First-principles data

r2SCAN+rVV10 predicts that a ferroelectric Pca2_1 Hf0.5Zr0.5O2(001) film sandwiched between O-terminated IrO2(100) electrodes under short-circuit conditions (8 cation planes thick, ordered alloy, rutile IrO2 strained to fit the film, abrupt single-domain model, polarization counted from cubic fluorite, with 1/2 O added and 1/2 H added for each outermost cation at its top interface, polarized away from the top interface, at the interface that the polarization points away from) (remark: not checked against measurements; the film reconstructed here) has an areal density of O-H bonds of 2.5 per nm², a shortest length of O-H bonds of 0.97 Å and a mean length of O-H bonds of 0.98 Å.
r2SCAN+rVV10 gives an MFM capacitor at 0 V (ferroelectric: Pca21 Hf0.5Zr0.5O2 (111), both electrodes: Ir (111)) (6 cation planes thick, ordered alloy, fcc Ir strained to fit the film, abrupt single-domain model, polarization counted from cubic fluorite, with 1/2 O added and 1/2 H added for each outermost cation at its top interface, polarized toward the top interface, at the interface that the polarization points toward) (remark: not checked against measurements; the film reconstructed here) an areal density of O-H bonds of 2.2 per nm², a shortest length of O-H bonds of 1.00 Å and a mean length of O-H bonds of 1.00 Å.
r2SCAN+rVV10 gives a shorted capacitor of polar (Pca21) Hf0.5Zr0.5O2 (111) between Rh(111) electrodes (6 cation planes thick, ordered alloy, fcc Rh strained to fit the film, abrupt single-domain model, polarization counted from cubic fluorite, with 1/2 O added and 1/2 H added for each outermost cation at its top interface, polarized toward the top interface, at the interface that the polarization points toward) (remark: not checked against measurements) an areal density of O-H bonds of 2.2 per nm², a shortest length of O-H bonds of 1.00 Å and a mean length of O-H bonds of 1.00 Å.
r2SCAN+rVV10 predicts that a ferroelectric Pca2_1 Hf0.5Zr0.5O2(001) film sandwiched between O-terminated RuO2(100) electrodes under short-circuit conditions (8 cation planes thick, ordered alloy, rutile RuO2 strained to fit the film, abrupt single-domain model, polarization counted from cubic fluorite, with 1/2 O added and 1/2 H added for each outermost cation at its top interface, polarized away from the top interface, at the interface that the polarization points away from) (remark: not checked against measurements; the film became distorted at an interface; the film reconstructed here) has an areal density of O-H bonds of 3.8 per nm², a shortest length of O-H bonds of 0.98 Å and a mean length of O-H bonds of 0.99 Å.